PBEsol predicts that zinc-blende GeC in F-43m (-1.5% biaxial strain in the (110) plane) has a reciprocal of the direction-averaged inverse hole effective mass of 0.356 m_0, an E(ε) − E(0) of 8.032 meV atom⁻¹ and an average in-plane stress (tensile positive) of -7.252 GPa. PBE+D3(BJ) gives CsRbPb2F6 in P4/mmm a reciprocal of the direction-averaged inverse hole effective mass of 0.361 m_0. PW91 gives a two-dimensional (2D) nanosheet of GaS (lattice parameters set to GaSe values) (remark: doubtful) a reciprocal of the direction-averaged inverse hole effective mass of 1.868 m_0. PBEsol gives Ba2TiSnO6 in Amm2 (remark: doubtful) a reciprocal of the direction-averaged inverse hole effective mass of 1.072 m_0. r2SCAN gives ZnBi2SnO6 in R3 a reciprocal of the direction-averaged inverse hole effective mass of 2.101 m_0. r2SCAN predicts that GaAl2Sb3 in I-4m2 (+1% uniaxial strain along [001]) has a reciprocal of the direction-averaged inverse hole effective mass of 0.155 m_0. PBE predicts that HfZrGe2O8 in I-4 (lattice parameters set to HfZrSi2O8 values) (remark: doubtful) has a reciprocal of the direction-averaged inverse hole effective mass of 1.401 m_0. PBEsol predicts that 8H-ZnS (+2% (0001) biaxial strain) has a reciprocal of the direction-averaged inverse hole effective mass of 0.366 m_0, an E(ε) − E(0) of 6.904 meV atom⁻¹ and an average in-plane stress (tensile positive) of 2.987 GPa. In experiments on unstrained ZnS (wurtzite, P63mc), the hole mass is 0.6 m_e. mBJ gives Zn2SiO4 in I-42d (+0.75% biaxial strain in the (001) plane) (remark: doubtful) a reciprocal of the direction-averaged inverse hole effective mass of 3.443 m_0. rev-vdW-DF2 gives WMoTe4 in P-6m2 (remark: doubtful) a reciprocal of the direction-averaged inverse hole effective mass of 1.454 m_0. PBEsol gives ZrHfO4 in P21 (remark: doubtful) a reciprocal of the direction-averaged inverse hole effective mass of 2.621 m_0. PBE predicts that Sc3GaAl2N6 in Cm (+2.25% shear deformation between [100] and [001]) has a reciprocal of the direction-averaged inverse hole effective mass of 1.610 m_0. PBE gives MgSnSiO5 in Amm2 (+2.4% [001] uniaxial strain) (remark: doubtful) a reciprocal of the direction-averaged inverse hole effective mass of 2.866 m_0. LDA predicts that PbGeTi2O6 in P4/mmm has a reciprocal of the direction-averaged inverse hole effective mass of 0.435 m_0. optB88-vdW gives WMoS4 in P-6m2 (+3% (0001) biaxial strain) a reciprocal of the direction-averaged inverse hole effective mass of 0.578 m_0. PBE predicts that Pb3Sn2Se2Te3 in I4mm (-1.5% [110] uniaxial strain) (remark: doubtful: the gap is so narrow that the bands may be inverted) has a reciprocal of the direction-averaged inverse hole effective mass of 0.204 m_0. r2SCAN predicts that GaAlB2N4 in Pm has a reciprocal of the direction-averaged inverse hole effective mass of 0.793 m_0. PBE predicts that monoclinic WO3 in P21/c (+1.6% (001) biaxial strain) has a reciprocal of the direction-averaged inverse hole effective mass of 1.673 m_0. PBE gives HgZn2Te3 in P63mc a reciprocal of the direction-averaged inverse hole effective mass of 0.112 m_0. LDA gives rutile HfO2 in P42/mnm a reciprocal of the direction-averaged inverse hole effective mass of 1.892 m_0. mBJ predicts that ScPb2TaO6 in Pmm2 (remark: doubtful) has a reciprocal of the direction-averaged inverse hole effective mass of 0.661 m_0. rev-vdW-DF2 predicts that Sn2BiTaO6 in Pmm2 (remark: doubtful) has a reciprocal of the direction-averaged inverse hole effective mass of 2.098 m_0. PBE+U predicts that LiCrF4 in I41/amd (remark: doubtful) has a reciprocal of the direction-averaged inverse hole effective mass of 1.763 m_0. PBE predicts that a two-dimensional (2D) nanosheet of As2STe2 (remark: doubtful) has a reciprocal of the direction-averaged inverse hole effective mass of 0.435 m_0. mBJ predicts that Be2YN2Cl in P-6m2 (remark: doubtful) has a reciprocal of the direction-averaged inverse hole effective mass of 1.311 m_0. PBE predicts that ZnSiO3 in R32 (+2% (0001) biaxial strain) (remark: doubtful) has a reciprocal of the direction-averaged inverse hole effective mass of 2.314 m_0. PBE predicts that TiBrCl in P4/nmm has a reciprocal of the direction-averaged inverse hole effective mass of 2.447 m_0 and a maximum spin magnetic moment on a single atom of 1.632 μB. PBEsol gives Ta2O5 in Cmmm a reciprocal of the direction-averaged inverse hole effective mass of 2.179 m_0. LDA gives CdMgPF in P-6m2 a reciprocal of the direction-averaged inverse hole effective mass of 0.662 m_0. PBEsol gives Ba3ZrTi2O9 in Cmm2 ((100) plane strained biaxially by +1.6%, remaining dimensions unchanged) (remark: doubtful) a reciprocal of the direction-averaged inverse hole effective mass of 1.221 m_0. GLLB-SC predicts that MgZnSSe in R3m has a reciprocal of the direction-averaged inverse hole effective mass of 0.380 m_0. PBEsol gives Li4TiO4 in Cmcm (remark: doubtful) a reciprocal of the direction-averaged inverse hole effective mass of 2.333 m_0.